With r²SCAN, we obtain for a cobalt substitutional on tin in zeta′-Au5Sn (1 in every 4 substituted) (remark: doubtful) an average DOS within approximately ±0.4 eV of the Fermi level of 0.333 states/eV per atom and a spin polarization P close to the Fermi level of -4.85 %.
Calculations on Au substituting for Hg (site 3 of 3) in Hg3Zn5S6Se2 [P3m1] (1 in 9) with HSE06 (remark: doubtful: a missing or small moment may come from starting with too little spin, or none) yield a calculated largest spacing between adjacent energy levels near the Fermi level of 0.599 eV and a calculated electronic gap between occupied and empty levels of 0.000 eV.
With PET-OMat-S (machine-learned potential), we obtain for a copper substitutional on platinum in RhPt2ZnO6 [#65] (1 in every 6 substituted) a substitution energy E_sub of 0.5 eV.
With PBEsol, we obtain for the AuAg3 (001) surface [#63] (9.4 Å thick) (remark: doubtful: the k-mesh, or the interpolation on it, may be too coarse) an E_vac − E_F of 4.7 eV.
With r²SCAN, we obtain for a neutral tin monovacancy (5-fold site) in Sr2Pd4Sn3As [#115] (30 atoms per supercell) a mean radial shift ⟨Δr⟩ of the defect's first neighbours (negative if inward) of -0.179 Å and a maximum host-atom displacement of 0.349 Å.
With rVV10, we obtain for HfS2 [#166] a calculated minimum direct energy gap of 1.810 eV.
Calculations on a neutral nickel antisite on the vanadium site in VNi [#129] (32 atoms per supercell) with r²SCAN yield a mean radial shift ⟨Δr⟩ of the defect's first neighbours (negative if inward) of -0.008 Å and a maximum host-atom displacement of 0.046 Å.
Calculations on a boron substitutional on carbon (site 1 of 4) in AgC6F5 [#63] (doped with 8.33% boron) with r2SCAN+rVV10 yield a net spin magnetization integrated over the cell of 1 μB and a largest local magnetic moment (spin contribution) of 0.137 μB.
With r2SCAN+rVV10, we obtain for the perovskite NaCoF3 (100) surface (11.2 Å thick) (remark: not the ground state; doubtful: it includes the strain energy of another functional's geometry) a surface energy γ of 0.8 J/m^2.
Calculations on the neutral nitrogen self-interstitial in Th3N4 [#166] (28 atoms per supercell) with optB88-vdW (remark: doubtful: the moment doesn't fit the electron count, so bands are partly filled on this k-mesh) yield a net spin magnetization integrated over the cell of 0.556 μB and a largest local magnetic moment (spin contribution) of 0.112 μB.
With PBEsol, we obtain for an indium substitutional on cadmium in CdHg3STe3 [#38] (1 in every 4 substituted) a calculated electronic gap between occupied and empty levels of 0.000 eV.
With PBEsol, we obtain for a cadmium substitutional on indium (12-fold site) in Sc3Rh2In4 [#174] (1 in every 12 substituted) a substitution energy E_sub of 0.6 eV.
Calculations on the Ca3Au2AgIn3 (10-10) surface [#189] (13.7 Å thick) with HSE06 (remark: doubtful: it includes the strain energy of another functional's geometry) yield a surface energy γ of 0.9 J/m^2.
Calculations on Cd2HgS2Se [#119] with r2SCAN0 yield a calculated largest spacing between adjacent energy levels near the Fermi level of 2.280 eV and a calculated electronic gap between occupied and empty levels of 2.280 eV.
Calculations on the KBiS2 (10-10) surface [#164] (10.5 Å thick) with MS1 yield an ionization energy of 5.0 eV.
With r²SCAN, we obtain for Pt4TiSi3 [#35] (remark: doubtful: the cells may differ in a second way, such as a distortion that only some of them made, so their differences needn't come from the stated change) a ΔH_f of -0.6 eV atom⁻¹.